Relaxed structures from a DFT study of these cases, among others:
- the reaction Hf(OCH3)2* + F* + CH3OH(g) → Hf(OCH3)3* + HF(g) at a top Hf atom (originally bonded to 6 F) on HfF4(-111)
- the reaction Hf(OCH3)3* + F* → Hf vacancy + HfF(OCH3)3(g) at a top Hf atom (originally bonded to 6 F) on HfF4(-111)
- the reaction Hf* + 4 F* → Hf vacancy + HfF4(g) at a top Hf atom (originally bonded to 6 F) on HfF4(-111)
- the reaction Hf* + 4 F* + 3 CH3OH(g) → Hf vacancy + HfF(OCH3)3(g) + 3 HF(g) at a top Hf atom (originally bonded to 6 F) on HfF4(-111)
- the etch reaction HfF4(s) + 3 CH3OH(g) → HfF(OCH3)3(g) + 3 HF(g) of bulk HfF4 (C2/c)
- the reaction Hf(OCH3)2* + F* + Si(CH3)3(OCH3)(g) → Hf(OCH3)3* + SiF(CH3)3(g) at a top Hf atom (originally bonded to 6 F) on HfF4(-111)
- the reaction Hf* + 4 F* + 3 Si(CH3)3(OCH3)(g) → Hf vacancy + HfF(OCH3)3(g) + 3 SiF(CH3)3(g) at a top Hf atom (originally bonded to 6 F) on HfF4(-111)
- a top Hf atom (originally bonded to 6 F) carrying 2 OCH3 (the surface has 2 F fewer) on HfF4(-111)

They can include metastable forms and reference structures, such as a clean host or a free molecule. Learned potentials proposed many of the starting structures, and made any amorphous part.

A slab (C3F153H9Hf39O3), relaxed in r2SCAN+rVV10 with the first 69 atoms held:
207
Lattice="12.5099 0 0 -5.5877 14.193 0 0 0 35" pbc="T T F"
F 2.806 2.562 6
F 9.289 7.303 6.003
F 3.25 12.025 6.001
F 7.399 2.317 6.46
F 1.357 7.042 6.458
F 7.832 11.774 6.458
F 9.179 4.508 6.99
F 3.135 9.234 7.002
F -2.896 13.965 7
Hf 2.873 1.562 7.592
Hf 9.352 6.297 7.591
Hf 3.318 11.026 7.593
F 4.962 1.694 7.654
F -1.068 6.424 7.657
F 5.406 11.157 7.656
F 10.967 2.08 7.878
F 4.935 6.812 7.878
F -1.099 11.543 7.879
F 0.926 1.595 8.066
F 7.404 6.326 8.066
F 1.37 11.058 8.068
Hf 6.797 2.468 8.224
Hf 0.766 7.2 8.225
Hf 7.242 11.93 8.226
F 5.95 4.295 8.403
F -0.084 9.026 8.404
F 6.392 13.757 8.407
F 2.838 3.26 8.813
F 9.318 7.992 8.816
F 3.283 12.723 8.813
F 7.476 0.687 8.967
F 1.449 5.42 8.967
F 7.925 10.15 8.967
F 8.323 3.148 9.326
F 2.291 7.88 9.329
F -3.742 12.61 9.329
F 3.163 0.768 9.55
Hf 11.789 1.54 9.489
F 9.638 5.498 9.549
Hf 5.758 6.271 9.489
Hf -0.275 11.001 9.49
F 3.607 10.232 9.551
F 9.937 0.584 9.859
F 3.909 5.311 9.859
F -2.126 10.045 9.86
F 5.786 2.323 10.029
F 0.604 3.093 10.028
F -0.245 7.053 10.029
F 7.082 7.824 10.027
F 6.231 11.78 10.029
F 1.05 12.554 10.03
F 10.603 3.17 10.136
F 4.571 7.9 10.135
F -1.461 12.632 10.136
F 0.861 0.434 10.394
F 7.336 5.162 10.395
F 1.303 9.893 10.395
Hf 2.266 4.192 10.596
Hf 8.743 8.924 10.597
Hf 2.71 13.655 10.597
F 3.833 2.986 11.087
Hf 9.09 4.203 11.057
F -2.197 7.72 11.088
Hf 3.058 8.934 11.057
F 4.281 12.452 11.087
Hf -2.975 13.665 11.057
F 6.87 0.623 11.476
F 0.838 5.354 11.476
F 7.316 10.086 11.477
F 11.546 1.489 11.617
F 5.517 6.23 11.619
F -0.524 10.95 11.616
F 4.399 0.503 11.702
F -1.633 5.232 11.698
F 4.844 9.965 11.699
F 7.505 3.018 11.783
F 1.471 7.751 11.785
F -4.565 12.488 11.782
Hf 5.534 2.192 12.04
Hf -0.499 6.921 12.04
Hf 5.977 11.654 12.04
F 9.229 0.403 12.238
F 3.197 5.136 12.238
F -2.837 9.863 12.241
F 1.704 3.051 12.3
F 8.179 7.787 12.31
F 2.154 12.508 12.295
F 2.081 0.621 12.65
F 9.874 3.014 12.585
F 8.55 5.352 12.644
F 3.843 7.751 12.59
F 2.523 10.083 12.645
F -2.194 12.475 12.589
F 5.473 4.089 12.829
F -0.563 8.816 12.842
F 5.911 13.548 12.848
F 3.926 2.255 13.429
Hf 4.602 5.997 13.45
F -2.109 6.977 13.416
F 4.371 11.707 13.432
Hf 10.635 1.262 13.45
Hf -1.431 10.72 13.454
F 0.12 1.547 13.844
F 6.299 1.584 13.822
F 0.266 6.319 13.825
F 0.561 11.023 13.838
F 6.761 11.043 13.804
F 6.595 6.275 13.857
Hf 2.058 2.114 14.175
Hf 8.535 6.838 14.177
Hf 2.499 11.571 14.176
F 8.716 1.539 14.314
F 2.68 6.279 14.314
F -3.34 10.992 14.329
F 1.415 4.046 14.521
F 7.874 8.77 14.546
F 1.854 13.506 14.505
F 10.749 2.775 14.935
F -1.327 12.237 14.948
F 2.684 0.233 14.992
F 9.191 4.967 14.971
F 4.707 7.493 14.954
F 3.085 9.689 14.992
F 4.697 4.813 15.129
F 10.741 0.106 15.158
F -1.289 9.564 15.155
Hf 7.221 1.135 15.641
Hf 1.191 5.877 15.643
Hf 7.649 10.593 15.64
F 3.464 2.499 15.75
F -2.558 7.255 15.718
F 5.693 9.688 15.702
F 5.335 0.163 15.784
F -0.696 4.907 15.781
F 3.901 11.951 15.751
F 1.03 2.097 16.01
F 7.534 6.825 16.02
F 1.455 11.577 16.011
F 6.024 2.72 16.114
F -0.011 7.454 16.123
F 6.491 12.199 16.076
F 8.687 -0.001 16.45
F 8.625 2.566 16.541
Hf 10.106 3.958 16.509
F 2.68 4.758 16.451
Hf 4.072 8.709 16.514
F -3.314 9.522 16.462
Hf -1.972 13.417 16.512
F 2.582 7.32 16.555
F -3.466 12.044 16.572
Hf 4.393 3.832 17.109
Hf -1.649 8.539 17.12
Hf 4.835 13.275 17.112
F 12.147 0.208 17.331
F 6.078 4.977 17.279
F 11.395 2.607 17.44
F 8.583 4.95 17.422
F 5.414 7.389 17.431
F 0.06 9.675 17.353
F 2.093 0.238 17.471
F 2.526 9.719 17.456
F -0.702 12.061 17.457
F 0.855 5.597 17.646
F 7.233 10.161 17.562
F 6.883 0.889 17.654
F 4.362 0.189 18.127
Hf 0.778 1.808 18.056
F 2.587 2.715 18.091
F -1.662 4.911 18.142
Hf 7.271 6.56 18.073
F 9.15 7.392 18.065
Hf 1.217 11.277 18.055
F 3.011 12.192 18.097
F 4.781 9.6 18.169
F 5.601 11.999 18.514
F 9.986 0.237 18.559
F 5.186 2.592 18.627
F 3.95 4.954 18.579
F -0.805 7.312 18.635
F -2.081 9.629 18.63
F 0.397 3.573 19.243
F 0.823 13.049 19.233
O 6.999 8.184 19.44
Hf 5.877 0.835 19.469
Hf -0.138 5.551 19.472
Hf 6.347 10.246 19.491
F 7.233 5.458 19.606
F 0.735 0.931 19.721
F 1.193 10.402 19.725
H -2.69 11.634 19.816
O 7.862 11.144 20.164
H -3.783 13.006 20.186
F 7.338 1.508 20.44
F 1.344 6.253 20.396
C -3.539 11.967 20.42
H 8.818 8.275 20.475
C 7.769 8.052 20.675
F 4.591 0.604 20.834
F -1.404 5.421 20.867
O 5.133 10.15 20.936
H 7.651 7.045 21.066
H 3.218 9.487 21.292
H 7.384 8.757 21.417
H -3.262 11.905 21.475
C 4.037 10.003 21.798
H 3.688 10.985 22.125
H 4.334 9.426 22.677

A slab (C3F153H9Hf39O3), relaxed in r2SCAN+rVV10 with the first 69 atoms held:
207
Lattice="12.5099 0 0 -5.5877 14.193 0 0 0 35" pbc="T T F"
F 2.806 2.562 6
F 9.289 7.303 6.003
F 3.25 12.025 6.001
F 7.399 2.317 6.46
F 1.357 7.042 6.458
F 7.832 11.774 6.458
F 9.179 4.508 6.99
F 3.135 9.234 7.002
F -2.896 13.965 7
Hf 2.873 1.562 7.592
Hf 9.352 6.297 7.591
Hf 3.318 11.026 7.593
F 4.962 1.694 7.654
F -1.068 6.424 7.657
F 5.406 11.157 7.656
F 10.967 2.08 7.878
F 4.935 6.812 7.878
F -1.099 11.543 7.879
F 0.926 1.595 8.066
F 7.404 6.326 8.066
F 1.37 11.058 8.068
Hf 6.797 2.468 8.224
Hf 0.766 7.2 8.225
Hf 7.242 11.93 8.226
F 5.95 4.295 8.403
F -0.084 9.026 8.404
F 6.392 13.757 8.407
F 2.838 3.26 8.813
F 9.318 7.992 8.816
F 3.283 12.723 8.813
F 7.476 0.687 8.967
F 1.449 5.42 8.967
F 7.925 10.15 8.967
F 8.323 3.148 9.326
F 2.291 7.88 9.329
F -3.742 12.61 9.329
F 3.163 0.768 9.55
Hf 11.789 1.54 9.489
F 9.638 5.498 9.549
Hf 5.758 6.271 9.489
Hf -0.275 11.001 9.49
F 3.607 10.232 9.551
F 9.937 0.584 9.859
F 3.909 5.311 9.859
F -2.126 10.045 9.86
F 5.786 2.323 10.029
F 0.604 3.093 10.028
F -0.245 7.053 10.029
F 7.082 7.824 10.027
F 6.231 11.78 10.029
F 1.05 12.554 10.03
F 10.603 3.17 10.136
F 4.571 7.9 10.135
F -1.461 12.632 10.136
F 0.861 0.434 10.394
F 7.336 5.162 10.395
F 1.303 9.893 10.395
Hf 2.266 4.192 10.596
Hf 8.743 8.924 10.597
Hf 2.71 13.655 10.597
F 3.833 2.986 11.087
Hf 9.09 4.203 11.057
F -2.197 7.72 11.088
Hf 3.058 8.934 11.057
F 4.281 12.452 11.087
Hf -2.975 13.665 11.057
F 6.87 0.623 11.476
F 0.838 5.354 11.476
F 7.316 10.086 11.477
F 11.542 1.485 11.616
F 5.513 6.223 11.618
F -0.524 10.943 11.622
F 4.399 0.501 11.703
F -1.631 5.23 11.695
F 4.845 9.965 11.705
F 7.497 3.022 11.783
F 1.46 7.759 11.786
F -4.566 12.487 11.781
Hf 5.534 2.191 12.04
Hf -0.501 6.921 12.04
Hf 5.977 11.656 12.041
F 9.228 0.395 12.242
F 3.197 5.132 12.237
F -2.839 9.86 12.245
F 1.702 3.053 12.301
F 8.179 7.771 12.287
F 2.151 12.493 12.282
F 2.078 0.62 12.649
F 9.869 3.009 12.581
F 8.553 5.345 12.648
F 3.834 7.74 12.581
F 2.526 10.079 12.649
F -2.196 12.468 12.585
F 5.466 4.087 12.844
F 5.914 13.549 12.848
F -0.576 8.811 12.869
F 3.923 2.251 13.423
F -2.109 6.965 13.416
F 4.368 11.717 13.433
Hf 10.633 1.257 13.456
Hf 4.602 5.993 13.451
Hf -1.434 10.719 13.458
F 0.118 1.556 13.842
F 6.295 1.592 13.825
F 0.272 6.321 13.822
F 6.594 6.279 13.845
F 6.756 11.073 13.822
F 0.562 10.989 13.853
Hf 2.056 2.116 14.17
Hf 8.531 6.847 14.166
Hf 2.498 11.576 14.175
F 8.71 1.538 14.311
F 2.685 6.262 14.315
F -3.341 11 14.334
F 1.408 4.044 14.53
F 7.913 8.783 14.497
F 1.812 13.496 14.467
F 10.741 2.786 14.93
F 4.704 7.507 14.931
F -1.311 12.247 14.932
F 2.694 0.239 14.987
F 9.165 4.969 14.991
F 3.111 9.693 14.989
F 10.736 0.119 15.162
F 4.722 4.834 15.16
F -1.339 9.58 15.195
Hf 7.223 1.128 15.639
Hf 1.186 5.882 15.643
F 3.466 2.513 15.737
F -2.572 7.246 15.717
F 5.797 9.609 15.724
Hf 7.651 10.609 15.652
F 5.335 0.172 15.784
F -0.708 4.915 15.776
F 3.912 11.927 15.763
F 1.039 2.082 16.005
F 7.506 6.846 16.005
F 1.467 11.565 16.014
F 6.027 2.72 16.127
F -0.033 7.452 16.118
F 6.436 12.198 16.122
F 3.052 14.118 16.395
F 8.633 2.553 16.546
Hf 10.102 3.956 16.509
F 2.683 4.768 16.458
F 2.56 7.338 16.533
Hf 4.079 8.706 16.506
F -3.408 9.457 16.492
F -3.448 12.051 16.543
Hf -1.961 13.42 16.503
Hf 4.389 3.824 17.113
Hf -1.673 8.534 17.124
Hf 4.816 13.255 17.155
F 6.099 4.956 17.336
F 12.144 0.212 17.363
F 11.426 2.63 17.424
F 8.568 4.948 17.448
F 5.311 7.333 17.438
F 0.066 9.652 17.362
F -0.696 12.051 17.438
F 2.101 0.232 17.466
F 2.537 9.704 17.484
F 0.847 5.603 17.641
F 7.294 10.448 17.635
F 6.894 0.882 17.657
Hf 0.788 1.805 18.047
Hf 7.265 6.555 18.048
F 4.846 9.743 18.033
F 4.368 0.175 18.13
F 2.609 2.703 18.077
F -1.67 4.915 18.143
F 9.147 7.384 18.069
Hf 1.206 11.257 18.054
F 2.994 12.211 18.11
F 9.903 0.436 18.39
F 5.201 2.584 18.634
F 3.949 4.929 18.596
F -0.824 7.317 18.642
F -2.092 9.685 18.586
O 5.544 12.232 18.869
F 6.95 8.322 19.068
F 0.422 3.579 19.228
F 0.808 13.03 19.234
Hf 5.882 0.823 19.466
Hf -0.14 5.552 19.47
Hf 6.336 10.328 19.499
F 0.753 0.939 19.726
F 7.222 5.672 19.705
F 1.199 10.405 19.736
C 5.272 12.877 20.153
H 5.733 13.86 20.17
H 4.197 12.949 20.306
F 7.378 1.422 20.439
F 1.34 6.284 20.375
O 7.846 10.984 20.419
H -2.635 11.248 20.362
H -3.596 12.711 20.718
F 4.598 0.635 20.838
O 5.104 9.785 20.83
F -1.365 5.337 20.886
C -3.512 11.633 20.888
H 3.168 9.097 20.956
H 5.707 12.28 20.96
C 4.073 9.176 21.563
H 4.38 8.176 21.877
H -3.391 11.454 21.959
H 3.85 9.771 22.452

A slab (C3F153H9Hf39O3), relaxed in r2SCAN+rVV10 with the first 69 atoms held:
207
Lattice="12.5099 0 0 -5.5877 14.193 0 0 0 35" pbc="T T F"
F 2.806 2.562 6
F 9.289 7.303 6.003
F 3.25 12.025 6.001
F 7.399 2.317 6.46
F 1.357 7.042 6.458
F 7.832 11.774 6.458
F 9.179 4.508 6.99
F 3.135 9.234 7.002
F -2.896 13.965 7
Hf 2.873 1.562 7.592
Hf 9.352 6.297 7.591
Hf 3.318 11.026 7.593
F 4.962 1.694 7.654
F -1.068 6.424 7.657
F 5.406 11.157 7.656
F 10.967 2.08 7.878
F 4.935 6.812 7.878
F -1.099 11.543 7.879
F 0.926 1.595 8.066
F 7.404 6.326 8.066
F 1.37 11.058 8.068
Hf 6.797 2.468 8.224
Hf 0.766 7.2 8.225
Hf 7.242 11.93 8.226
F 5.95 4.295 8.403
F -0.084 9.026 8.404
F 6.392 13.757 8.407
F 2.838 3.26 8.813
F 9.318 7.992 8.816
F 3.283 12.723 8.813
F 7.476 0.687 8.967
F 1.449 5.42 8.967
F 7.925 10.15 8.967
F 8.323 3.148 9.326
F 2.291 7.88 9.329
F -3.742 12.61 9.329
F 3.163 0.768 9.55
Hf 11.789 1.54 9.489
F 9.638 5.498 9.549
Hf 5.758 6.271 9.489
Hf -0.275 11.001 9.49
F 3.607 10.232 9.551
F 9.937 0.584 9.859
F 3.909 5.311 9.859
F -2.126 10.045 9.86
F 5.786 2.323 10.029
F 0.604 3.093 10.028
F -0.245 7.053 10.029
F 7.082 7.824 10.027
F 6.231 11.78 10.029
F 1.05 12.554 10.03
F 10.603 3.17 10.136
F 4.571 7.9 10.135
F -1.461 12.632 10.136
F 0.861 0.434 10.394
F 7.336 5.162 10.395
F 1.303 9.893 10.395
Hf 2.266 4.192 10.596
Hf 8.743 8.924 10.597
Hf 2.71 13.655 10.597
F 3.833 2.986 11.087
Hf 9.09 4.203 11.057
F -2.197 7.72 11.088
Hf 3.058 8.934 11.057
F 4.281 12.452 11.087
Hf -2.975 13.665 11.057
F 6.87 0.623 11.476
F 0.838 5.354 11.476
F 7.316 10.086 11.477
F 11.543 1.485 11.616
F 5.513 6.222 11.618
F -0.525 10.943 11.622
F 4.399 0.501 11.703
F -1.631 5.23 11.695
F 4.845 9.965 11.704
F 7.497 3.022 11.783
F 1.46 7.759 11.786
F -4.566 12.487 11.781
Hf 5.534 2.191 12.04
Hf -0.501 6.921 12.04
Hf 5.977 11.656 12.041
F 9.228 0.395 12.242
F 3.197 5.131 12.237
F -2.839 9.86 12.245
F 1.701 3.052 12.299
F 8.179 7.77 12.287
F 2.151 12.494 12.283
F 2.078 0.619 12.649
F 9.869 3.01 12.581
F 8.553 5.344 12.649
F 3.834 7.739 12.58
F 2.526 10.078 12.65
F -2.196 12.468 12.585
F 5.466 4.087 12.845
F 5.914 13.548 12.849
F -0.576 8.811 12.87
F 3.923 2.251 13.423
F -2.109 6.965 13.416
F 4.368 11.716 13.432
Hf 10.633 1.258 13.457
Hf 4.602 5.992 13.451
Hf -1.435 10.719 13.459
F 0.118 1.555 13.843
F 6.295 1.592 13.825
F 0.271 6.322 13.821
F 6.594 6.279 13.845
F 6.755 11.072 13.822
F 0.562 10.99 13.852
Hf 2.056 2.116 14.169
Hf 8.531 6.847 14.166
Hf 2.498 11.576 14.175
F 8.71 1.538 14.311
F 2.685 6.262 14.314
F -3.342 11 14.333
F 1.405 4.044 14.526
F 7.912 8.783 14.497
F 1.814 13.497 14.469
F 10.741 2.786 14.931
F 4.705 7.507 14.93
F -1.312 12.247 14.932
F 2.693 0.239 14.987
F 9.165 4.97 14.992
F 3.112 9.693 14.99
F 10.734 0.12 15.162
F 4.722 4.835 15.162
F -1.341 9.581 15.195
Hf 7.223 1.128 15.64
Hf 1.185 5.882 15.641
F 3.467 2.512 15.737
F -2.572 7.248 15.717
F 5.798 9.609 15.727
Hf 7.65 10.609 15.652
F 5.336 0.171 15.784
F -0.709 4.915 15.776
F 3.912 11.929 15.763
F 1.04 2.085 16.005
F 7.506 6.844 16.005
F 1.468 11.564 16.014
F 6.024 2.72 16.127
F -0.035 7.451 16.118
F 6.436 12.199 16.12
F 3.052 14.119 16.4
F 8.633 2.554 16.545
Hf 10.103 3.957 16.51
F 2.678 4.761 16.452
F 2.559 7.335 16.533
Hf 4.078 8.703 16.506
F -3.412 9.455 16.492
F -3.448 12.051 16.542
Hf -1.961 13.421 16.502
Hf 4.388 3.825 17.113
Hf -1.674 8.534 17.126
Hf 4.817 13.255 17.155
F 6.101 4.952 17.339
F 12.145 0.213 17.361
F 11.425 2.631 17.425
F 5.309 7.329 17.437
F 0.064 9.652 17.361
F -0.694 12.053 17.438
F 2.101 0.233 17.466
F 8.569 4.946 17.453
F 2.536 9.701 17.488
F 0.848 5.604 17.639
F 7.295 10.455 17.638
F 6.894 0.89 17.657
Hf 0.788 1.806 18.046
Hf 7.265 6.553 18.049
F 4.846 9.736 18.035
F 4.368 0.179 18.128
F 2.61 2.705 18.078
F -1.667 4.916 18.144
F 9.147 7.383 18.071
Hf 1.207 11.256 18.054
F 2.999 12.206 18.11
F 9.906 0.434 18.393
F 5.192 2.586 18.641
F 3.942 4.952 18.579
F -0.826 7.319 18.643
F -2.096 9.691 18.583
O 5.548 12.232 18.869
F 6.95 8.323 19.062
F 0.424 3.58 19.227
F 0.819 13.035 19.225
Hf 5.883 0.822 19.466
Hf -0.137 5.553 19.469
Hf 6.337 10.328 19.499
F 0.751 0.941 19.726
F 7.217 5.676 19.708
F 1.182 10.413 19.74
C 5.272 12.872 20.154
H 5.756 13.843 20.185
H 4.197 12.967 20.293
F 7.375 1.439 20.435
F 1.346 6.289 20.367
O 7.833 10.955 20.459
H -2.637 11.132 20.498
H 3.526 8.422 20.577
F 4.616 0.583 20.846
O 5.071 9.774 20.8
F -1.355 5.333 20.89
H -3.551 12.624 20.854
C -3.52 11.54 20.997
H 5.679 12.258 20.963
C 3.951 9.104 21.319
H 3.182 9.827 21.601
H -3.456 11.327 22.066
H 4.239 8.528 22.201
